Computed values

* monoclinic HfO2 (P21/c), Pd on Hf's site, net spin 0 μB at charge 0 and 1 μB at charge -1: DD-r2SCAN (remark: from an extrapolated curve; such barriers missed their lab check, and real ones can be far lower) classical barrier for electron capture at charge state 0 (configuration-coordinate diagram) 1.57 eV